Calculated properties

LiSbF6 (R-3), O on F's site by HSE06 → ε(+/0) − E_v 2.00 eV, E_c − ε(+/0) 5.76 eV, ε(0/-) − E_v 5.12 eV, E_c − ε(0/-) 2.64 eV